DFT results

We ran r2SCAN+rVV10 on PbPtO3 in R-3 and found that its net moment is 0.00 μB per atom. When Cs8Zn3BeTi4O16 in P1 is calculated with r2SCAN meta-GGA, the net moment is 0.00 μB per atom. When Tl2VO3 in P21/m is calculated with r2SCAN+U (remark: the magnetic order is undecided), the net moment is 0.17 μB per atom. When ordered Sn0.5Ge0.5Sb0.5P0.5 in P4mm is calculated with rev-vdW-DF2, the net moment is 0.00 μB per atom. When AgInTeSe in Cc is calculated with r2SCAN+rVV10, the net moment is 0.00 μB per atom. We ran r2SCAN meta-GGA on Bi2Sb2C3H6Te5Cl2 in P1 and found that its net moment is 0.00 μB per atom. When Nd2PdPtO5 in P2/m is calculated with r2SCAN meta-GGA (remark: 4f moments left out), the net moment is 0.00 μB per atom. When CaTiSiO5 in C2/c is calculated with r2SCAN+rVV10, the net moment is 0.00 μB per atom. We ran r2SCAN meta-GGA on FeZn3 in R-3m and found that its net moment is 0.00 μB per atom. When chalcopyrite MgSnAs2 is calculated with HSE06+D3, the net moment is 0.00 μB per atom. When CsNbO3 in R-3 is calculated with HSE06 hybrid DFT, the net moment is 0.00 μB per atom. When Pt2Mo-type MoNi2 in Immm is calculated with r2SCAN meta-GGA, the net moment is 0.00 μB per atom. When BaCuBSe3 in P2_1 is calculated with HSE06 hybrid DFT, the net moment is 0.00 μB per atom. When Mg2CrH6 in C2/c is calculated with r2SCAN meta-GGA, the net moment is 0.22 μB per atom. We ran r2SCAN+U on K6Cu5O6 in Cmmm (remark: the magnetic order is undecided) and found that its net moment is 0.06 μB per atom. When Co6GaP2 in P-62m is calculated with r2SCAN meta-GGA, the net moment is 0.67 μB per atom. We ran r2SCANh on K2W2O7 in P2_1/c and found that its net moment is 0.00 μB per atom. We ran r2SCAN+rVV10 on Tl2Hg2ZnS4 in Pbcn and found that its net moment is 0.00 μB per atom. We ran B3LYP on Ti9Sn4O26 in P4_2/mnm and found that its net moment is 0.00 μB per atom. We ran r2SCAN meta-GGA on Mg2MnAu3Sb3 in I-4m2 and found that its net moment is 0.00 μB per atom. We ran r2SCAN meta-GGA on Li3Mn3Ge2 in P-4m2 and found that its net moment is 0.00 μB per atom. When CoSn3F3 in Im-3 is calculated with r2SCAN+rVV10, the net moment is 0.00 μB per atom. We ran r2SCAN meta-GGA on Sc2MgB2O2 in R-3m and found that its net moment is 0.00 μB per atom. We ran r2SCAN+rVV10 on Pt2SiS6 in P-31m and found that its net moment is 0.00 μB per atom. We ran r2SCAN+rVV10 on MgIn2S4 in C2/m and found that its net moment is 0.00 μB per atom. We ran r2SCAN meta-GGA on InZr3N4 in Pm-3m and found that its net moment is 0.00 μB per atom. We ran r2SCAN+rVV10 on Cs8AuTl6In5 in R-3c (remark: the magnetic order is undecided) and found that its net moment is 0.05 μB per atom. We ran r2SCAN meta-GGA on AgPtRhO4 in P2/m and found that its net moment is 0.00 μB per atom. When TiVB2 in Amm2 is calculated with DFT (PBEsol), the net moment is 0.00 μB per atom. When MgV2O5 in Cmcm is calculated with r2SCAN+U, the net moment is 0.00 μB per atom. We ran r2SCAN meta-GGA on BaLa2ZnO5 in I4/mcm and found that its net moment is 0.00 μB per atom. We ran rev-vdW-DF2 on PdPtSe2 in R3m and found that its net moment is 0.00 μB per atom.